First-principles data

Within r2SCAN, Re on the Zn site (Re_Zn) in zinc-blende ZnS (12.5% Re doping) is found to have a lattice constant a of 5.390 Å, a mean distance from the doped site to its 4 nearest neighbours of 2.305 Å and a change in volume per atom of 0.169 %.

the (10-10) Cd2ZnSe3 surface [No. 157] (t_film = 6.3 Å) was studied in HSE06, where its electron affinity equals 3.6 eV.

TiVWFe9 [No. 160] was studied in PBEsol, where its net magnetic moment equals 0.5 μB per atom.

Ti3Au5 [No. 123] was studied in WC, where its density of states within about 0.4 eV of the Fermi level equals 0.875 states/eV per atom, its spin polarisation near the Fermi level equals 12.59 % and its largest spin moment on one atom equals 0.355 μB.